First-principles data

CuAsTe in Pmn21 was studied in HISS, where its electronic DOS in a window of about ±0.2 eV centered on the Fermi energy equals 0.360 states/eV per atom.
Al2 As1 P1 in R-3m (+0.8% isotropic strain within the (0001) plane) was studied in GFN1-xTB (tight binding), where its volume equals 17.0 Å³/atom.
As1 Ir1 Se1 in P213 was studied in N12, where its ΔE_f equals -0.50 eV/atom.
CsRbLi4Cl6 in C2/m was studied in hybrid DFT (HSE06), where its calculated electronic band gap equals 6.59 eV.
Within B1WC, silver aluminum sulfide in P3m1 (+1% biaxial strain in (10-10), no Poisson relaxation) is found to have a calculated direct gap E_g,dir of 2.749 eV. In experiments on unstrained AgAlS2 (chalcopyrite, I-42d), the band gap is 3.13 eV.
Within GW (G₀W₀@r2SCAN), Mo1 S3 Se3 W2 in Cm is found to have a calculated electronic band gap of 1.43 eV.
cubic cadmium telluride was studied in DFT (r2SCAN), where its lattice constant a equals 6.558 angstrom, its ρ equals 5.654 g/cm3, its average nearest-neighbor distance equals 2.840 angstrom and its average bond length from Cd to its 4 closest atoms equals 2.840 angstrom. Measurements on it find a = 6.481 Å (zincblende, 298 K) and a density of 6 g/cm³ (300 K).
Al4 As1 P1 Sb2 in Cm was studied in MACE-MPA-0 (machine-learned potential), where its ΔE_f equals -0.31 eV/atom.